According to r2SCAN, orthorhombic MgZnO<sub>2</sub> (Pmc2₁) doped with Si at 3.12% of the Mg sites, i.e. 6.6×10²⁰ Si per cm³ (ordered alloy, periodic array of neutral dopants, at the undoped r2SCAN lattice, no spin-orbit coupling) (remark: not checked against measurements; the Fermi level is uncertain) has an E<sub>F</sub> relative to the CB edge of 1.099 eV. At the r2SCAN level, In<sub>2</sub>O<sub>3</sub> in the Ia-3 structure with 3.12% substitution of In by Te (9.5×10²⁰ cm⁻³) (periodic array of neutral dopants, site beside 6 O, at the undoped r2SCAN lattice, site symmetry 3, no spin-orbit coupling) (remark: not checked against measurements; another form is close in energy, and other methods may prefer it) shows an E<sub>F</sub> relative to the CB edge (undoped host, equal number of excess electrons, jellium countercharge) of 1.212 eV.